A nearest-neighbor Pt_Si–Bi_Si pair in diamond cubic silicon (charge +1, atom: Bi with 3 Si at 2.57 to 2.65 Å and 1 Pt at 2.62 Å, part of the defect) was studied in HSE06 ΔSCF on r²SCAN geometries (remark: such values missed their lab check, which had only other elements; the ground state's spin is unsure; one k-point can split like atoms by about 0.3 eV; the frozen core may make Bi's shifts too large), where its Bi 4f binding energy minus that of bismuth substituting for silicon in charge state +1 equals -0.43 eV.